Computed values

According to DFT-LDA, K2Na2OICl (space group I4mm) has a calculated band gap of 1.14 eV. At the PBE+D3(BJ) level, a (11-20) slab of InAlPAs (space group P3m1) (6.1 Å thick) (remark: doubtful: it includes the strain energy of another functional's geometry) shows a surface energy per unit area of 0.83 J/m^2.